## Zr6NiGa2 (P-62m, No. 189)
r2SCAN meta-GGA results
bulk modulus K: 113 GPa

## MgBe2Te3 (Cc)
r2SCAN meta-GGA results
bulk modulus K: 50 GPa

## In8SbAs7 (F-43m, No. 216)
r2SCAN+rVV10 results
bulk modulus K: 58 GPa

## Y3HfN4 (Cmmm, No. 65)
r2SCAN meta-GGA results
bulk modulus K: 196 GPa

## eulytine-type Bi4Ge3O12
r2SCAN meta-GGA results
bulk modulus K: 57 GPa

## MnCo3Ge2 (P-3m1, No. 164)
r2SCAN meta-GGA results
bulk modulus K: 193 GPa

## Tm6Fe2Al (Immm)
r2SCAN meta-GGA results
bulk modulus K: 60 GPa

## MoZnAl2 (I-4m2, No. 119)
r2SCAN meta-GGA results
bulk modulus K: 152 GPa

## L1₀-ordered AgAu
r2SCAN meta-GGA results
bulk modulus K: 128 GPa

## zinc-blende ZnS (F-43m)
r2SCAN meta-GGA results
bulk modulus K: 79 GPa
experiment: bulk modulus 77.1 GPa (cubic)

## Sc3Hf5N8 (R-3m, No. 166)
r2SCAN meta-GGA results
bulk modulus K: 254 GPa

## SrPtGa (P213, No. 198)
r2SCAN meta-GGA results
bulk modulus K: 64 GPa

## Sc5GaTe4 (R-3m, No. 166)
r2SCAN+rVV10 results
bulk modulus K: 67 GPa

## ScCrC2 (P63/mmc, No. 194)
r2SCAN+rVV10 results
bulk modulus K: 195 GPa

## MgCdO2 (R-3m, No. 166)
r2SCAN meta-GGA results
bulk modulus K: 154 GPa

## NaUN2 (R-3m)
r2SCAN meta-GGA results
bulk modulus K: 99 GPa